Calculated properties

cubic Ta (Im-3m, No. 229), substitutional Sb on the Ta site at the 1/2⟨111⟩ 71° mixed dislocation, dislocation with b = 1/2⟨111⟩ lying along ⟨111⟩ in the (110) slip plane, defect–image distance 8.5 Å along the line
functional: PBEsol
distance from Sb to its nearest atom (in the bulk): 2.88 Å
Löwdin charge of Sb (in the bulk): 0.06 e

cubic GaAs (F-43m, No. 216), Sb_As at the As core of the Lomer edge dislocation, Burgers vector 1/2⟨110⟩, line along ⟨110⟩, glide plane (001), core structure: 5/7 ring, one defect per 16.0 Å of line
functional: r2SCAN
remark: the crystal between the cell's cores is strongly sheared
distance from Sb to its nearest atom (in the bulk, charge 0): 2.59 Å
Löwdin charge of Sb (in the bulk, charge 0): 0.22 e
relaxation volume (in the bulk, charge 0): 11.3 Å³